First-principles data

formula	space group	system	theory	result
ditantalum nitride	P-3m1	spin-orbit: if heavy	Ziman's formula (on r2SCAN's electron-phonon coupling, with PBEsol's spin-orbit correction)	rise of the phonon-limited resistivity with temperature at 300 K in r2SCAN, with any correction for spin-orbit coupling 0.391 % per K
Bi7Rh2Hf18	P-62m	-	r2SCAN meta-GGA	net moment 0.00 μB per atom